{"compound": "YbPb", "space_group": "P4/mmm", "system": "(100) surface plane, terminated by half a plane of Pb over Yb", "method": "DFT-r2SCAN", "outward displacement of the outermost Pb atoms relative to the slab centre [Å]": -0.38}
{"compound": "V3Cr2Ga", "space_group": "P4/mmm", "system": "(101) surface plane, terminated by VCr over VGa", "method": "DFT-r2SCAN", "outward displacement of the outermost V atoms relative to the slab centre [Å]": 0.02, "outward displacement of the outermost Cr atoms relative to the slab centre [Å]": -0.08}
{"compound": "Ta5NbC6", "space_group": "C2/m", "system": "(10-1) surface plane, terminated by Ta5NbC6 over Ta5NbC6", "method": "DFT-r2SCAN", "outward displacement of the outermost C atoms relative to the slab centre [Å]": 0.06, "outward displacement of the outermost Ta atoms relative to the slab centre [Å]": -0.13, "outward displacement of the outermost Nb atoms relative to the slab centre [Å]": -0.13}
{"compound": "Gd6MoO12", "space_group": "R-3", "system": "(11-20) surface, ending in Gd over O", "method": "DFT-r2SCAN", "outward displacement of the outermost Gd atoms relative to the slab centre [Å]": -0.18}
{"compound": "BeO (beryllia)", "space_group": "P63/m", "system": "(10-11) surface plane, terminated by BeO over BeO and BeO", "method": "DFT-r2SCAN", "outward displacement of the outermost Be atoms relative to the slab centre [Å]": -0.29, "outward displacement of the outermost O atoms relative to the slab centre [Å]": -0.08}
{"compound": "Sc4Mg3Ni", "space_group": "P4/mmm", "system": "(101) surface plane, terminated by half a plane of Mg over Sc and Mg", "method": "DFT-r2SCAN", "outward displacement of the outermost Mg atoms relative to the slab centre [Å]": -0.13}
{"compound": "CsTmCdTe3", "space_group": "Cmcm", "system": "(021) surface, ending in half a plane of Tm over Te", "method": "r2SCAN+rVV10", "outward displacement of the outermost Tm atoms relative to the slab centre [Å]": -0.66}
{"compound": "NiSnTeO6", "space_group": "P-31c", "system": "(10-10) surface plane, terminated by NiO2 (out of NiTeO4) over TeO2 (out of NiTeO4) and Sn2O4", "method": "r2SCAN+U", "outward displacement of the outermost O atoms relative to the slab centre [Å]": -0.06, "outward displacement of the outermost Ni atoms relative to the slab centre [Å]": -0.16}